Computed values

W₃HfCs₂O₁₂(110) surface (space group P4₃32, No. 212); r²SCAN (remark: perhaps lowered by a distortion); surface energy 0.84 J/m2
Tm3AlO6 (space group Cmc21); r²SCAN (remark: 4f moments left out); magnetic moment 0.00 μB/atom